1T-MoS2 | r²SCAN+rVV10 | wavelength of the reflectance dip: 440 nm | reflectance at the dip: 26 %
MgRuZn in Imma | r²SCAN | wavelength of the reflectance dip: 740 nm | reflectance at the dip: 51 %
monoclinic Zn5GaAl6 in P2/m | r²SCAN | wavelength of the reflectance dip: 650 nm | reflectance at the dip: 74 %
Ca3Ga2Si4 in C2/m | r²SCAN | wavelength of the reflectance dip: 560 nm | reflectance at the dip: 27 %